| Formula | System | Method | Remark | Lower limit of log10 of the uptake rate on Cu(111) over that on SiO2 (150 °C) | Lower limit of log10 of the uptake rate on Cu(111) over that on SiO2 (250 °C) | Upper limit of log10 of the uptake rate on Cu(111) over that on SiO2 (150 °C) | Upper limit of log10 of the uptake rate on Cu(111) over that on SiO2 (250 °C) |
|---|---|---|---|---|---|---|---|
| clean Cu(111) vs. amorphous SiO₂ with 4.1 OH/nm² | initial uptake of bis(cyclopentadienyl)dihydridomolybdenum with no inhibitor, under 10 Pa of precursor | transition-state theory on rev-vdW-DF2//r2SCAN+rVV10 (no better than guessing on published processes) | this method missed its lab check on sticking probabilities; first steps on ideal surfaces, not a film's selectivity; one patch of a glass that a learned potential made; the limits are for a further step that takes 1 s or no time; the slab has a lower form; this approach missed its lab check on selectivity; uptake on Cu(111) may be too high; uptake on SiO2 may be too high | 4.5 | 4.4 | 7.5 | 6.8 |